Within DFT (r2SCAN), the (112) surface of orthorhombic ThMoC$_2$ [Pnma] is found to have a work function of 3.54 eV.

Within r2SCAN+rVV10, TlGaTe2 [I4/mcm] is found to have an energy to give off solid Te of 0.84 eV per Te atom and a mass that the first step gives off as Te of 36.2 %.